First-principles data

Within transition-state theory on r2SCAN+rVV10, MoCl5 adsorbed on a full inhibitor layer of pyrrole (bound by pyrrole → C4H4N* + ½ H2; 4.7 per nm²) on clean W(110) (1.48 nm² supercell, gas pressure 10 Pa) (remark: not checked against measurements; each molecule is taken to wait as the bound ion; the adsorbed precursor is ionized, so this holds only at about one per cell; with estimated vibrations) is found to have a log10 of the equilibrium fractional coverage by the intact molecule, ignoring reactions (400 °C) of 0.0.

Within transition-state theory on rev-vdW-DF2//r2SCAN+rVV10, (cyclopentadienyl)tris(dimethylamido)hafnium adsorbed on a full inhibitor layer of trichloro(propyl)silane (bound by Si(nPr)Cl3 → SiC3H7Cl* + 2 Cl*; 1.3 per nm²) on clean Ru(0001) (1.57 nm² supercell, gas pressure 10 Pa) (remark: not checked against measurements; with estimated vibrations) is found to have a log10 of the equilibrium fractional coverage by the intact molecule, ignoring reactions (250 °C) of 0.0.

Tetrakis(dimethylamido)hafnium adsorbed on a full inhibitor layer of trimethoxy(propyl)silane (bound by Si(nPr)(OMe)3 + H* → SiC5H13O2* + CH4O; 2.5 per nm²) on amorphous HfO2 with 6.7 OH per nm² (1.19 nm² cell, gas at 10 Pa) was studied in transition-state theory on rev-vdW-DF2//r2SCAN+rVV10 (remark: not checked against measurements; one patch of a glass that a learned potential made; with estimated vibrations), where its log10 of the equilibrium fractional coverage by the intact molecule, ignoring reactions (250 °C) equals -10.5.

Within transition-state theory on HSE06-D3(BJ)//r2SCAN+rVV10, RuO4 adsorbed on a-SiO₂ (4.1 OH/nm²) (1.45 nm² supercell, gas pressure 10 Pa) (remark: not checked against measurements; one patch of a glass that a learned potential made; the slab has a lower form) is found to have a log10 of the equilibrium fractional coverage by the intact molecule, ignoring reactions (250 °C) of -5.4.

Within transition-state theory on HSE06-D3(BJ)//r2SCAN+rVV10, pentakis(dimethylamido)tantalum adsorbed on a-Al₂O₃ (7.2 OH/nm²) (1.11 nm² supercell, gas pressure 10 Pa) (remark: not checked against measurements; crowded by its periodic images; includes a rearrangement of the surface; one patch of a glass that a learned potential made; the slab has a lower form) is found to have a log10 of the equilibrium fractional coverage by the intact molecule, ignoring reactions (250 °C) of -3.3.

Within transition-state theory on HSE06-D3(BJ)//r2SCAN+rVV10, bis(cyclopentadienyl)dimethylhafnium adsorbed on β-Si3N4(0001) with 6.0 OH and 6.0 NH per nm² (1.50 nm² cell, gas at 10 Pa) (remark: not checked against measurements; the slab has a lower form) is found to have a log10 of the equilibrium fractional coverage by the intact molecule, ignoring reactions (250 °C) of -7.2.

MoF6 adsorbed on a full inhibitor layer of butylphosphonic acid (bound by BuPO3H2 → PC4H10O3* + ½ H2; 5.6 per nm²), less one molecule per cell, on bare (100) face of TiN (1.78 nm² supercell, gas pressure 10 Pa) was studied in transition-state theory on optB88-vdW//r2SCAN+rVV10 (remark: not checked against measurements; it binds more strongly between the inhibitors; the adsorbed precursor is ionized, so this holds only at about one per cell; with estimated vibrations), where its log10 of the equilibrium fractional coverage by the intact molecule, ignoring reactions (400 °C) equals -0.7.